Simulation summary

rhombohedral BaHfS3 (barium hafnium sulfide) in #167, (10-10) face, 4.1 Å film; HSE06; computed band gap 3.6 eV
Ba2AuP in R-3m; HSE06; computed band gap 1.3 eV
(10-10)-oriented hexagonal SnNi2Zr surface in #194, 3.7 Å film; PBEsol; computed band gap 0.0 eV; vs measured: bulk SnNi2Zr (Heusler, Fm-3m): band gap = 0 eV (a metal, no gap)
monoclinic YClBr2 in #12, sheet, 2 layers; HSE06+D3(BJ); computed band gap 5.3 eV
orthorhombic InAu3Y3Mg2 in #38; TASK; computed band gap 0.0 eV
Mg3LaY2Ag3 in Amm2; HSE12; computed band gap 0.0 eV
TaSi2C3 in Cmc21, (110) surface, 14.8 Å film; HSE12s; computed band gap 0.0 eV
Cu2Au3, (001) film, about 13 Å thick ({111} on the underlying tetragonal axes), with Ag for the outermost Au; HSE06; computed band gap 0.0 eV
monoclinic Co2IrNi3W2 in #6; HSE06; computed band gap 0.0 eV
(10-10)-oriented hexagonal FeV3Nb2 surface in #194, 4.3 Å film; HSE06; computed band gap 0.0 eV
(100)-oriented tetragonal Zn2HgTe3 surface in #119, 4.4 Å film; HSE12; computed band gap 2.6 eV
(100)-oriented monoclinic In5Ag4 surface in #12, 5.0 Å film; HISS; computed band gap 0.0 eV
(311)-oriented cubic GaSc3 surface in #221, 7.8 Å film; r²SCAN; computed band gap 0.0 eV
(101)-oriented tetragonal Sn3La6O2 surface in #139, 9.5 Å film; HSE06; computed band gap 0.0 eV
monoclinic AgAs2 in #14; HISS+SOC; computed band gap 1.3 eV
(11-20)-oriented rhombohedral BiLa2Te surface in #166, 6.9 Å film; optB88-vdW; computed band gap 0.0 eV
Pt2Cu5Ge in Pbam, (100) surface, 10.5 Å film; HSEsol; computed band gap 0.0 eV
K2MgGeS4 in C2, (100) surface, 10.6 Å film; HISS+SOC; computed band gap 4.0 eV
MoRu2Ni in Imm2, (100) surface, 5.4 Å film; HSE06; computed band gap 0.0 eV
NbRh in Pmma, (100) surface, 13.6 Å film; SG4; computed band gap 0.0 eV; vs measured: bulk NbRh (L1_0, P4/mmm): band gap = 0 eV (a metal, no gap)
(100)-oriented tetragonal Ag3Zr4 surface in #139, 8.4 Å film; r2SCAN+SOC; computed band gap 0.0 eV
ScZr3Cu4 in P4/mmm, (110) surface, 9.1 Å film; optB88-vdW; computed band gap 0.0 eV
(110)-oriented monoclinic Bi4Y3Ca surface in #13, 11.2 Å film; HSE06; computed band gap 0.0 eV
monoclinic GaInAg2GeO6 in #5; TASK; computed band gap 1.9 eV